DFT results

Within HISS, a (311)-oriented surface of L12 Pt₃In in Pm-3m, cubic (film thickness 7.2 Å) is found to have an electronic DOS in a window of about ±0.2 eV centered on the Fermi energy of 0.436 states/eV per atom.
Within DFT-PBEsol, a (101)-oriented surface of Ca₃W₂N₆ in I4/mmm, tetragonal (film thickness 7.6 Å) is found to have an E_vac − E_CBM of 3.43 eV.
Fr₂TlAlF₆ in Fm-3m, cubic was studied in DFT-PBEsol, where its C44 equals 13.28 GPa, its Poisson's ratio from the Hill-averaged bulk and shear moduli equals 0.331, its longitudinal wave velocity of the polycrystalline aggregate equals 2.975 km/s, its transverse elastic wave velocity in the polycrystal equals 1.496 km/s and its elastic Debye temperature θD equals 187.9 K.
Within DFT-r2SCAN, V_Se⁰ (site 1 of 3) in Cd₅S₂Se₃ in Cm, monoclinic (30-site supercell, all Δμ = 0 relative to the elemental phases) is found to have a defect formation enthalpy ΔHf of 2.99 eV.
Within DFT-HSE06, HfZrSiGeO₈ in I-4m2, tetragonal is found to have a density of 6.168 g/cc, a mean nearest-neighbour (NN) spacing of 1.753 angstrom, a lattice parameter a of 6.634 angstrom, a lattice constant c of 6.097 angstrom, an avg. distance from Hf to its 8 NNs of 2.186 angstrom and an avg. distance from Zr to its 8 NNs of 2.206 angstrom.
A (010)-oriented surface of Sc₆SiSe₅ in C2/m, monoclinic (film thickness 11.5 Å) was studied in DFT-r2SCAN, where its work function equals 2.95 eV.
Va_V⁰ (14-fold site) in V₄W₃Cr in P4/mmm, tetragonal (32-atom simulation cell) was studied in DFT-r2SCAN, where its electronic DOS in a window of about ±0.4 eV centered on the Fermi energy equals 0.938 states/eV per atom.
Cs₂AcBiTe₄ in P2/m, monoclinic was studied in DFT-r2SCAN, where its mean atomic volume equals 44.3 Å³ per atom.
Ca_Sc (site 2 of 4) in Sr₃Sc₄O₉ in R3, rhombohedral (1/8 substitution) was studied in DFT-r2SCAN, where its total spin moment per cell equals 1 μB and its maximum spin magnetic moment on a single atom equals 0.262 μB.
As substituting for Ge (9-fold site) in Sc3Ni4Ge4 in Immm (1 in 12) was studied in PET-OMat-S (machine-learned potential), where its substitution energy equals -0.56 eV.
A (11-20)-oriented surface of Ga₂BP₃ in P3m1, trigonal (film thickness 3.6 Å) was studied in DFT-r2SCAN, where its ionization potential equals 5.91 eV.
Within DD-PBE0, Te_S (site 2 of 3) in InPS₃Se in P1, triclinic (1/18 substitution) is found to have a computed widest DOS gap near the Fermi level EF of 3.236 eV and a computed E_gap (HOMO-LUMO) of 3.236 eV.
A (11-20)-oriented surface of HfPd₄Al₃ in R-3m, rhombohedral (film thickness 4.4 Å) was studied in DFT-PBEsol, where its electronic DOS in a window of about ±0.2 eV centered on the Fermi energy equals 0.596 states/eV per atom.
Within DFT-HSE06, V_At⁰ in AgAt in F-43m, cubic (supercell of 32 atoms, under astatine-rich conditions) (remark: doubtful: it includes the strain energy of another functional's geometry) is found to have a defect formation enthalpy ΔHf of 3.22 eV.
Within DFT-HSE06, a (100)-oriented surface of Cs₂PtHgBr₆ in I4/mmm, tetragonal (film thickness 11.7 Å) is found to have a computed minimum direct energy gap of 2.144 eV.
Within r²SCAN+D3(BJ), BeHg₃Te₄ in Amm2, orthorhombic is found to have an E_form of -0.18 eV per atom.